{"compound": "Mo₃Ta₃N₄", "space_group": "P4mm", "system": "(110) surface plane, 6.5-Å-thick slab", "method": "r²SCAN", "work function φ [eV]": 3.57}